## Zr3TiO8 [I-42m], -1% biaxial strain in the (001) plane
PET-OMat-S (machine-learned potential) results
strain energy per atom: 3.317 meV per atom
⟨σ∥⟩ (tension positive): -4.760 GPa

## As1 Ga1 Tb1 [P-6m2, #187]
MACE-MPA-0 (machine-learned potential) results
second-order elastic constant C11: 79.00 GPa
second-order elastic constant C12: 102.9 GPa
second-order elastic constant C13: 52.16 GPa
second-order elastic constant C33: 142.8 GPa
second-order elastic constant C44: 44.79 GPa

## ordered In0.5Al0.5Sb [R3m, #160]
CHGNet 0.3.0 (machine-learned potential) results
volume per atom: 33 A^3/atom

## ordered PbS0.5Se0.5 [R-3m, #166]
DFT-PBE results
volume per atom: 28 A^3/atom

## ZnAl2S2Se2 [Cmm2]
DFT (LDA) results
unit-cell edge length a: 7.362 angstrom
cell parameter along the b axis: 7.498 angstrom
cell length c: 5.366 angstrom
mass density: 3.828 g/cm3
mean nearest-neighbor separation: 2.311 angstrom

## trigonal Te [P3_221, #154], (0001) plane strained biaxially by +1.6%
rev-vdW-DF2 results
frequency of the lowest Γ-point optical mode (negative values denote imaginary frequencies): 82.24 cm^-1

## Hg6TeS2Se3 [Cm], on the lattice of Pb6TeS2Se3
DFT-PBE results
mean nearest-neighbor separation: 2.586 angstrom
average distance from the Hg site to the atoms in its nearest-neighbour shell: 2.946 angstrom

## ordered Sc0.75In0.25N [C2/m, #12], (001) plane strained biaxially by -1%
DFT-PBE results
effective mass of electrons: 0.46 m_0

## B2 LaHg
DFT-r2SCAN results
electronic DOS in a window of about ±0.2 eV centered on the Fermi energy: 1.325 states/eV per atom
mean magnitude of the group velocity on the Fermi surface: 3.221 10⁵ m/s
shear modulus (VRH average): 16.45 GPa
polycrystalline Young's modulus (Hill): 44.86 GPa
second-order elastic constant C11: 67.64 GPa
second-order elastic constant C12: 48.31 GPa

## O6 Sn1 Sr2 Zr1 [I4/m, #87], uniaxially strained by -1.6% along [001]
DFT-PBEsol results
remark: without LO-TO splitting
highest-frequency Γ mode without LO–TO splitting: 801 cm^-1

## bcc Fe [Im-3m]
DFT-PBEsol results
electronic DOS in a window of about ±0.2 eV centered on the Fermi energy: 0.968 states/eV per atom
mean magnitude of the group velocity on the Fermi surface: 3.982 10⁵ m/s
spin polarization near EF: 47.16 %
maximum local spin moment: 2.206 Bohr magnetons
observed: ordered moment = 2.175 μB (α, for Fe, 300 K, spin moment)

## La7 Ni3 [P6_3mc, #186]
DFT (LDA) results
electronic DOS in a window of about ±0.4 eV centered on the Fermi energy: 1.184 states/eV per atom

## F2 H1 Na1 [R-3m, #166]
GW (G0W0@PBE) results
calculated minimum vertical band gap: 11.50 eV

## Na1 Sb1 [P4/mmm, #123]
PBEsol+SOC results
mean magnitude of the group velocity on the Fermi surface: 10.94 10⁵ m/s

## Al2 As2 Li3 [C2/m, #12]
DFT-PBEsol results
electronic DOS in a window of about ±0.2 eV centered on the Fermi energy: 0.261 states/eV per atom

## ordered PbS0.5Te0.5 [R-3m, #166]
PBE0 results
calculated minimum vertical band gap: 1.495 eV